Computed values

bismuth oxytelluride (I4/mmm) (-0.8% biaxial strain in the (001) plane) was studied in r2SCAN meta-GGA, where its energy difference ΔE with respect to the unstrained lattice equals 1.510 meV per atom and its mean in-plane stress σ_∥ (positive = tensile) equals -1.489 GPa.